Calculated properties

Compound & Symmetry & Method & Lowest zone-centre optic mode frequency (negative when imaginary) [cm^-1] \\
\hline
AlBN2 & P-6m2 & MACE-MPA-0+D3(BJ) (machine-learned potential) & -288.3 \\